Relaxed structures from a DFT study of S on Te's site at the perfect screw dislocation in ZnTe (F-43m)

They can include metastable forms and reference structures, such as a clean host or a free molecule. Learned potentials proposed many of the starting structures, and made any amorphous part.

The host after the guest has left (288 Te and 288 Zn atoms), relaxed in r2SCAN:
576
Lattice="22.9788 -21.1906 2.1604 22.2197 21.1906 -2.162 0 0 17.2967" pbc="T T T"
Zn 32.448 11.055 -1.022
Te 14.892 10.084 -0.875
Zn 14.908 7.435 -0.755
Te 29.928 10.225 -0.795
Zn 17.394 10.96 -0.698
Te 17.393 13.603 -0.697
Zn 27.394 14.599 -0.668
Te 19.931 6.573 -0.564
Te 27.433 6.68 -0.583
Te 22.412 10.137 -0.603
Zn 24.901 11.05 -0.629
Te 24.9 13.698 -0.583
Zn 19.879 14.513 -0.577
Zn 22.415 7.491 -0.528
Zn 19.955 3.926 -0.373
Zn 27.432 4.042 -0.407
Te 19.861 17.157 -0.437
Zn 22.335 18.078 -0.39
Te 24.972 3.103 -0.309
Te 22.239 20.721 -0.107
Zn 25.072 0.469 0.041
Te 22.619 -0.472 0.058
Te 29.984 -0.425 0.117
Zn 17.654 0.373 0.059
Te 15.211 -0.558 0.153
Zn 22.712 -3.115 0.341
Te 6.106 3.155 0.338
Te 27.75 -3.946 0.448
Zn 30.26 -3.089 0.546
Zn 38.754 3.831 0.505
Zn 15.234 -3.173 0.56
Zn 8.555 4.101 0.639
Zn 35.661 0.4 0.811
Te 36.188 3.032 0.842
Te 8.595 6.724 0.763
Te 32.829 -7.484 0.861
Zn 12.748 -6.668 0.964
Te 12.744 -4.037 0.969
Zn 33.729 7.501 0.999
Te 11.117 10.148 1.023
Zn 35.354 -6.67 1.143
Te 35.365 -4.031 1.108
Zn 11.127 7.497 1.128
Te 33.714 10.151 1.097
Te 10.225 -7.487 1.249
Te 31.194 6.729 1.349
Zn 13.634 10.984 1.252
Te 13.687 2.944 1.412
Zn 31.147 4.109 1.449
Te 16.163 6.531 1.447
Zn 28.665 11.096 1.393
Zn 16.133 14.489 1.448
Zn 37.852 -3.158 1.532
Zn 7.664 -3.083 1.542
Te 18.655 10.084 1.48
Te 26.171 10.191 1.524
Te 28.67 13.742 1.465
Zn 16.173 3.869 1.637
Te 23.685 6.627 1.646
Zn 18.657 7.435 1.573
Zn 26.167 7.547 1.581
Zn 21.145 10.997 1.554
Te 21.144 13.645 1.582
Zn 23.631 14.557 1.595
Te 5.153 -3.939 1.659
Te 23.606 17.206 1.746
Te 21.237 3.052 1.826
Te 28.704 3.157 1.769
Zn 23.706 3.984 1.83
Te 37.832 -0.541 1.994
Te 7.423 -0.414 1.964
Zn 40.279 0.401 2.042
Zn 2.473 0.469 2.067
Te 18.912 -0.515 2.246
Te 26.331 -0.429 2.241
Zn 13.819 0.314 2.211
Zn 21.365 0.419 2.189
Zn 28.763 0.545 2.238
Zn 24.08 -17.209 2.445
Zn 9.685 0.694 2.443
Te 21.609 -18.14 2.456
Te 23.986 -3.986 2.527
Zn 18.972 -3.156 2.537
Zn 4.837 4.04 2.514
Te 24.061 -14.564 2.631
Zn 26.471 -3.075 2.57
Te 40.077 3.008 2.603
Zn 19.018 -13.767 2.708
Zn 26.545 -13.645 2.694
Zn 21.518 -10.199 2.722
Te 21.519 -7.548 2.694
Zn 24.008 -6.636 2.68
Te 16.497 -4.067 2.713
Te 16.521 -14.683 2.844
Te 19.026 -11.112 2.799
Te 26.551 -10.998 2.752
Te 29.056 -7.446 2.809
Zn 16.507 -6.705 2.825
Te 31.584 -3.908 2.792
Te 9.866 3.255 2.83
Zn 29.046 -10.095 2.884
Zn 14.012 -10.208 3.028
Zn 31.571 -6.575 2.977
Te 14.007 -7.567 3.091
Te 34.325 -0.479 3.119
Zn 35.03 4.026 3.061
Te 34.981 6.652 3.143
Zn 11.504 -3.089 3.163
Zn 34.128 -3.131 3.23
Te 36.609 -7.563 3.344
Te 12.392 6.581 3.346
Zn 32.449 11.055 3.303
Te 11.644 -0.497 3.438
Te 14.892 10.085 3.447
Zn 8.963 -6.576 3.458
Zn 12.44 3.928 3.461
Zn 29.921 7.585 3.54
Te 29.93 10.223 3.53
Te 8.974 -3.919 3.631
Te 32.457 3.309 3.603
Zn 14.907 7.436 3.568
Zn 17.394 10.962 3.622
Te 17.392 13.605 3.62
Te 39.101 -4.063 3.711
Te 27.435 6.68 3.742
Te 22.413 10.137 3.72
Zn 24.902 11.05 3.695
Te 24.901 13.697 3.741
Zn 19.879 14.514 3.744
Zn 27.395 14.599 3.656
Te 19.931 6.571 3.759
Zn 22.416 7.49 3.795
Zn 41.577 -3.154 3.896
Zn 3.87 -3.074 3.862
Zn 32.269 0.764 3.913
Te 17.48 2.998 3.864
Zn 27.437 4.043 3.92
Te 19.86 17.159 3.885
Zn 22.337 18.079 3.933
Te 24.976 3.104 4.015
Zn 19.955 3.926 3.95
Te 41.509 -0.512 4.191
Te 3.732 -0.428 4.19
Zn 43.964 0.419 4.248
Zn 6.167 0.54 4.183
Te 22.244 20.721 4.217
Zn 36.58 0.325 4.296
Te 22.623 -0.47 4.382
Te 30.05 -0.406 4.445
Zn 17.654 0.373 4.383
Zn 25.076 0.47 4.366
Te 15.211 -0.557 4.477
Te 25.352 -18.086 4.582
Zn 20.337 -17.258 4.655
Te 20.238 -4.03 4.711
Zn 22.715 -3.112 4.664
Te 6.105 3.154 4.662
Te 20.306 -14.612 4.845
Zn 22.793 -13.698 4.805
Te 27.763 -3.933 4.773
Zn 38.77 3.883 4.835
Te 27.812 -14.512 4.857
Te 22.791 -11.05 4.88
Zn 25.282 -10.139 4.905
Te 25.283 -7.489 4.857
Zn 20.259 -6.675 4.853
Zn 27.779 -6.589 4.942
Zn 15.235 -3.173 4.884
Zn 30.279 -3.085 4.89
Zn 15.292 -13.743 5.048
Zn 17.776 -10.222 4.978
Te 17.771 -7.578 4.975
Zn 8.555 4.1 4.963
Zn 30.298 -13.607 5.061
Te 30.31 -10.969 5.071
Te 36.289 2.956 5.066
Te 8.594 6.723 5.087
Te 15.275 -11.095 5.158
Te 32.828 -7.487 5.187
Zn 32.829 -10.139 5.302
Zn 12.748 -6.667 5.289
Te 12.745 -4.036 5.294
Te 11.115 10.145 5.347
Zn 33.716 7.532 5.356
Te 33.711 10.172 5.435
Zn 35.35 -6.663 5.47
Te 35.347 -4.027 5.456
Zn 11.127 7.495 5.452
Te 10.225 -7.486 5.574
Zn 13.632 10.981 5.576
Te 13.686 2.944 5.736
Te 31.189 6.735 5.686
Zn 28.665 11.096 5.717
Zn 31.144 4.114 5.811
Te 16.161 6.53 5.77
Te 18.655 10.081 5.799
Te 26.171 10.191 5.849
Te 28.67 13.742 5.789
Zn 16.133 14.473 5.774
Zn 37.849 -3.179 5.869
Zn 7.666 -3.083 5.866
Zn 18.656 7.433 5.895
Zn 26.167 7.547 5.906
Zn 21.144 10.996 5.877
Te 21.144 13.644 5.902
Zn 23.631 14.557 5.917
Te 5.154 -3.939 5.982
Zn 16.171 3.869 5.961
Te 23.685 6.627 5.97
Te 21.237 3.053 6.149
Te 28.703 3.157 6.097
Te 23.608 17.205 6.068
Zn 23.707 3.984 6.153
Te 7.423 -0.414 6.288
Te 37.848 -0.574 6.372
Zn 40.283 0.374 6.398
Zn 2.477 0.47 6.391
Zn 13.818 0.314 6.535
Zn 21.366 0.419 6.512
Te 18.913 -0.514 6.57
Te 26.343 -0.427 6.559
Zn 28.781 0.542 6.558
Te 21.614 -18.136 6.78
Zn 24.085 -17.207 6.77
Te 23.988 -3.983 6.85
Zn 9.685 0.694 6.766
Zn 4.837 4.039 6.839
Zn 18.973 -3.155 6.861
Zn 26.473 -3.073 6.894
Te 40.083 2.999 6.92
Te 24.062 -14.562 6.955
Zn 19.04 -13.749 7.035
Zn 26.546 -13.645 7.018
Zn 21.525 -10.19 7.047
Te 21.523 -7.541 7.018
Zn 24.012 -6.632 7.004
Te 16.498 -4.065 7.037
Te 19.034 -11.098 7.123
Te 26.549 -10.999 7.075
Te 29.051 -7.45 7.134
Zn 16.509 -6.703 7.149
Te 31.579 -3.92 7.125
Te 16.545 -14.649 7.169
Zn 29.044 -10.098 7.208
Te 9.865 3.254 7.155
Zn 31.565 -6.58 7.304
Te 34.253 -0.496 7.338
Zn 35.046 3.93 7.342
Zn 14.015 -10.203 7.356
Te 14.008 -7.562 7.417
Te 34.992 6.584 7.44
Zn 11.504 -3.089 7.488
Zn 34.108 -3.089 7.599
Zn 32.445 11.064 7.64
Te 36.606 -7.567 7.667
Te 12.391 6.579 7.671
Zn 8.963 -6.576 7.784
Te 11.644 -0.497 7.762
Zn 12.439 3.927 7.785
Te 14.89 10.082 7.771
Te 32.465 3.257 7.93
Zn 14.906 7.433 7.892
Zn 29.914 7.591 7.871
Te 29.927 10.228 7.858
Zn 17.395 10.949 7.945
Te 17.397 13.589 7.94
Te 39.105 -4.082 8.037
Te 8.974 -3.918 7.956
Te 22.411 10.138 8.044
Zn 24.9 11.051 8.019
Zn 27.393 14.6 7.98
Te 19.929 6.573 8.083
Te 27.432 6.68 8.067
Zn 22.414 7.491 8.119
Te 24.899 13.698 8.065
Zn 19.881 14.508 8.068
Zn 41.577 -3.16 8.222
Zn 3.871 -3.073 8.185
Te 17.479 2.999 8.187
Zn 27.434 4.042 8.247
Te 19.867 17.151 8.206
Zn 32.282 0.696 8.31
Te 24.973 3.104 8.339
Zn 19.953 3.927 8.273
Zn 22.34 18.076 8.255
Te 41.53 -0.52 8.529
Te 3.733 -0.428 8.514
Zn 6.168 0.539 8.507
Te 22.25 20.718 8.546
Zn 36.408 0.319 8.601
Zn 43.978 0.419 8.578
Te 22.625 -0.47 8.703
Zn 17.653 0.373 8.706
Zn 25.08 0.469 8.684
Te 15.21 -0.557 8.8
Te 30.022 -0.416 8.783
Te 25.353 -18.086 8.908
Zn 20.337 -17.262 8.983
Te 20.238 -4.03 9.035
Zn 22.715 -3.113 8.987
Te 6.104 3.154 8.988
Zn 22.796 -13.699 9.131
Te 27.753 -3.94 9.098
Te 20.31 -14.614 9.172
Te 27.812 -14.512 9.182
Te 22.791 -11.051 9.205
Zn 25.281 -10.141 9.23
Te 25.279 -7.492 9.182
Zn 20.258 -6.676 9.178
Zn 15.235 -3.173 9.208
Zn 30.265 -3.087 9.214
Zn 38.774 3.864 9.151
Zn 17.773 -10.225 9.304
Te 17.77 -7.58 9.3
Zn 27.774 -6.594 9.267
Zn 8.554 4.099 9.288
Zn 15.288 -13.752 9.373
Zn 30.298 -13.609 9.385
Te 30.308 -10.971 9.395
Te 36.285 2.945 9.393
Te 8.592 6.721 9.412
Te 15.272 -11.103 9.484
Te 32.826 -7.492 9.512
Zn 32.827 -10.142 9.627
Zn 12.748 -6.666 9.615
Te 12.745 -4.036 9.619
Zn 33.729 7.494 9.658
Te 11.114 10.142 9.672
Zn 35.35 -6.671 9.797
Te 35.347 -4.04 9.786
Zn 11.125 7.493 9.777
Te 33.715 10.145 9.751
Te 10.224 -7.481 9.903
Zn 13.631 10.978 9.901
Te 31.192 6.727 10.003
Zn 28.661 11.099 10.043
Te 13.687 2.944 10.06
Zn 31.153 4.106 10.117
Te 16.161 6.53 10.095
Te 18.653 10.083 10.129
Te 28.668 13.744 10.115
Zn 16.136 14.456 10.089
Zn 37.845 -3.186 10.189
Zn 7.665 -3.083 10.192
Zn 18.656 7.434 10.222
Zn 26.163 7.548 10.23
Te 26.168 10.192 10.173
Zn 21.143 10.996 10.203
Te 21.142 13.643 10.23
Zn 23.629 14.557 10.243
Te 5.153 -3.939 10.307
Zn 16.172 3.868 10.285
Te 23.682 6.627 10.293
Te 28.704 3.156 10.419
Te 23.605 17.205 10.396
Te 21.233 3.053 10.472
Zn 23.702 3.984 10.475
Te 37.818 -0.578 10.62
Te 7.423 -0.414 10.613
Zn 40.256 0.365 10.713
Zn 2.48 0.469 10.717
Zn 21.364 0.418 10.832
Te 18.911 -0.515 10.892
Te 26.328 -0.43 10.887
Zn 13.819 0.314 10.859
Zn 28.761 0.542 10.885
Te 21.615 -18.137 11.109
Zn 24.085 -17.208 11.097
Zn 9.685 0.693 11.092
Te 23.983 -3.986 11.175
Zn 18.971 -3.156 11.185
Zn 26.468 -3.075 11.219
Zn 4.835 4.039 11.165
Te 24.062 -14.563 11.281
Zn 26.546 -13.647 11.343
Te 21.52 -7.545 11.343
Zn 24.009 -6.635 11.329
Te 40.071 2.99 11.25
Zn 19.034 -13.755 11.36
Te 19.032 -11.103 11.448
Te 26.548 -11.001 11.4
Zn 21.523 -10.194 11.372
Te 16.496 -4.068 11.361
Te 31.573 -3.923 11.446
Te 16.541 -14.662 11.492
Zn 29.043 -10.099 11.533
Te 29.048 -7.452 11.458
Zn 16.507 -6.706 11.474
Te 9.866 3.254 11.479
Zn 31.562 -6.581 11.626
Zn 14.012 -10.209 11.68
Te 14.007 -7.568 11.741
Te 34.26 -0.504 11.704
Zn 35.048 3.918 11.681
Zn 11.504 -3.089 11.813
Te 34.992 6.574 11.764
Zn 34.105 -3.099 11.922
Te 36.605 -7.573 11.995
Te 12.392 6.579 11.995
Zn 32.449 11.05 11.954
Zn 8.961 -6.573 12.111
Te 11.644 -0.497 12.087
Zn 12.44 3.927 12.11
Te 14.891 10.082 12.097
Te 32.458 3.258 12.248
Zn 14.907 7.433 12.217
Zn 29.915 7.589 12.186
Te 29.927 10.225 12.178
Te 39.12 -4.108 12.333
Te 8.973 -3.917 12.282
Zn 17.394 10.959 12.274
Zn 24.9 11.05 12.344
Te 17.391 13.601 12.275
Zn 27.392 14.6 12.305
Te 19.929 6.572 12.409
Te 27.431 6.681 12.389
Zn 22.414 7.49 12.444
Te 22.411 10.137 12.37
Te 24.899 13.698 12.391
Zn 19.877 14.513 12.394
Zn 41.579 -3.162 12.538
Zn 3.869 -3.074 12.511
Te 17.479 2.998 12.512
Te 19.857 17.157 12.536
Zn 32.275 0.7 12.621
Zn 19.953 3.926 12.599
Zn 27.428 4.043 12.562
Zn 22.331 18.076 12.582
Te 24.968 3.103 12.661
Te 41.516 -0.527 12.84
Te 3.734 -0.429 12.842
Zn 6.168 0.539 12.833
Zn 36.478 0.234 12.928
Zn 43.96 0.414 12.896
Te 22.241 20.719 12.867
Te 22.614 -0.473 13.027
Zn 17.654 0.372 13.03
Zn 25.064 0.469 13.006
Te 15.211 -0.558 13.125
Te 30.015 -0.415 13.103
Te 25.35 -18.087 13.236
Zn 20.325 -17.27 13.311
Zn 22.711 -3.115 13.312
Te 6.106 3.154 13.311
Te 20.234 -4.034 13.36
Te 27.751 -3.941 13.422
Te 20.305 -14.62 13.496
Te 27.81 -14.513 13.508
Zn 22.79 -13.703 13.456
Te 22.789 -11.054 13.529
Te 25.278 -7.494 13.506
Zn 20.255 -6.679 13.503
Zn 15.234 -3.174 13.533
Zn 30.264 -3.085 13.532
Zn 38.75 3.857 13.486
Zn 17.771 -10.229 13.628
Zn 25.279 -10.143 13.554
Te 17.767 -7.584 13.624
Zn 27.773 -6.594 13.591
Zn 8.555 4.1 13.612
Zn 15.286 -13.76 13.695
Zn 30.296 -13.61 13.71
Te 30.307 -10.972 13.72
Te 36.277 2.907 13.727
Te 8.594 6.723 13.736
Te 15.27 -11.11 13.807
Te 32.823 -7.495 13.834
Zn 12.747 -6.67 13.938
Te 12.744 -4.039 13.943
Zn 32.826 -10.143 13.951
Zn 33.729 7.492 13.979
Te 11.116 10.145 13.996
Zn 35.343 -6.665 14.121
Te 35.359 -4.041 14.103
Zn 11.127 7.496 14.101
Te 33.714 10.142 14.073
Te 10.225 -7.49 14.224
Zn 13.634 10.981 14.225
Te 31.189 6.731 14.322
Te 13.687 2.944 14.385
Zn 31.136 4.113 14.424
Te 16.162 6.53 14.42
Zn 28.663 11.097 14.365
Te 28.669 13.742 14.438
Zn 16.135 14.486 14.427
Zn 37.88 -3.167 14.456
Zn 7.664 -3.082 14.517
Zn 18.656 7.435 14.546
Te 18.654 10.084 14.454
Te 26.169 10.191 14.497
Zn 21.144 10.997 14.527
Te 5.152 -3.938 14.632
Zn 16.173 3.868 14.61
Te 23.684 6.627 14.618
Zn 26.166 7.547 14.554
Te 21.141 13.645 14.554
Zn 23.628 14.557 14.568
Te 28.692 3.157 14.737
Te 23.604 17.206 14.719
Te 21.235 3.052 14.798
Zn 23.704 3.983 14.802
Te 7.423 -0.413 14.939
Te 37.775 -0.644 14.983
Zn 40.176 0.305 15.009
Zn 2.474 0.468 15.041
Te 18.911 -0.516 15.219
Te 26.313 -0.433 15.206
Zn 13.82 0.313 15.184
Zn 21.364 0.418 15.161
Zn 28.739 0.541 15.194
Te 21.603 -18.143 15.437
Zn 24.074 -17.211 15.422
Zn 9.685 0.694 15.417
Te 23.98 -3.989 15.499
Zn 18.97 -3.157 15.51
Zn 26.464 -3.079 15.542
Zn 4.836 4.04 15.487
Te 24.058 -14.566 15.606
Te 40.046 2.957 15.575
Zn 19.029 -13.76 15.683
Zn 26.542 -13.647 15.668
Te 26.549 -11 15.725
Zn 21.519 -10.197 15.696
Te 21.518 -7.548 15.667
Zn 24.006 -6.638 15.653
Te 16.496 -4.069 15.686
Te 16.536 -14.668 15.817
Te 19.029 -11.108 15.772
Te 29.053 -7.448 15.782
Zn 16.506 -6.708 15.798
Te 31.588 -3.91 15.764
Te 9.867 3.254 15.804
Zn 29.044 -10.096 15.856
Zn 31.568 -6.571 15.946
Zn 14.012 -10.213 16.002
Te 34.32 -0.449 16.043
Zn 35.016 3.894 15.97
Te 14.006 -7.571 16.065
Zn 11.503 -3.089 16.136
Te 34.984 6.561 16.086
Zn 34.12 -3.057 16.216
Te 36.61 -7.569 16.315
Te 12.393 6.58 16.319
Zn 8.963 -6.577 16.431
Te 11.645 -0.498 16.411
Zn 12.44 3.928 16.434
Te 32.431 3.244 16.55
Zn 29.917 7.589 16.51
Te 8.974 -3.919 16.604
Te 39.101 -4.075 16.678
Zn 3.868 -3.074 16.835
Zn 32.215 0.671 16.821
Te 17.48 2.998 16.837
Zn 41.567 -3.161 16.874
Te 41.502 -0.517 17.153
Te 3.731 -0.428 17.164
Zn 43.954 0.413 17.219
Zn 6.166 0.54 17.157
Te 25.351 -18.087 17.556
Zn 20.297 -17.283 17.637
Te 20.235 -4.034 17.684
Te 20.296 -14.63 17.821
Te 27.812 -14.512 17.83
Zn 22.783 -13.709 17.78
Te 25.277 -7.497 17.83
Zn 20.255 -6.68 17.827
Te 22.786 -11.059 17.853
Zn 25.276 -10.146 17.878
Te 17.767 -7.586 17.948
Zn 27.772 -6.599 17.914
Zn 15.277 -13.766 18.016
Zn 30.298 -13.606 18.033
Te 30.31 -10.967 18.043
Zn 17.768 -10.232 17.951
Te 15.267 -11.115 18.132
Zn 32.83 -10.137 18.274
